Computed values

Y2GaGe2 (C2/m)
functional: DFT (LDA)
average volume per atom: 20.4 Å3/atom

Ge-I, Br_Ge defect, 1 of 54 replaced
functional: PET-OMat-S+D3(BJ) (machine-learned potential)
energy of substitution: 1.57 eV